formula  case  theory  remark  result
amorphous Si3N4 with surface densities of 4.3 NH2 and 4.3 NH per nm²  HfCl4 adsorbed on a full inhibitor layer of octylphosphonic acid (bound by OctPO3H2 + NH2* → PC8H18O3* + NH3; 4.3 per nm²), 1.16 nm² cell  optB88-vdW//r2SCAN+rVV10  not checked against measurements; one patch of a glass that a learned potential made; the slab has a lower form  ΔE_ads for the molecularly adsorbed state (negative = stable) -0.57 eV
amorphous HfO2 with 6.7×10¹⁴ OH/cm²  trimethylgallium adsorbed on a full inhibitor layer of butanethiol (bound by BuSH + OH* → C4H9S* + H2O; 3.3 per nm²), less one molecule per cell,, 1.19 nm² cell  HSE06-D3(BJ)//r2SCAN+rVV10  not checked against measurements; one patch of a glass that a learned potential made  ΔE_ads for the molecularly adsorbed state (negative = stable) -1.06 eV
clean cobalt (0001) surface  reaction Hf(NMe2)4 → C8H23HfN4* + H* (by C-H scission; Hf(NMe2)4 = tetrakis(dimethylamido)hafnium) at a full inhibitor layer of butylphosphonic acid (bound by BuPO3H2 → PC4H10O3* + ½ H2; 5.4 per nm²), 1.47 nm² cell  rev-vdW-DF2//r2SCAN+rVV10  not checked against measurements; a surface atom is drawn up, over an unknown barrier; from a constrained structure, not a true saddle  TS energy relative to separated reactants 6.50 eV; activation barrier relative to the adsorbed state 7.00 eV
Mo(110)-(2×1)-O (0.5 ML, threefold hollow sites)  reaction Ru(EtCp)2 → C14H17Ru* + H* (by C-H scission, on the surface's metal atoms; Ru(EtCp)2 = bis(ethylcyclopentadienyl)ruthenium) at a full inhibitor layer of butanethiol (bound by BuSH → C4H9S* + ½ H2; 5.0 per nm²), less one molecule per cell,, 1.82 nm² cell, gas at 10 Pa  transition-state theory on optB88-vdW//r2SCAN+rVV10  not checked against measurements; an unconfirmed saddle; the reference layer relaxed to a lower form; with estimated vibrations  Arrhenius activation energy at 250 °C, relative to the adsorbed state 2.12 eV; log10 of the rate constant from the adsorbed state in s⁻¹ at 250 °C -6.9; log10 of the backward rate constant (s⁻¹) at 250 °C 13.0; log10 of the reaction probability per impingement at T = 250 °C -18.4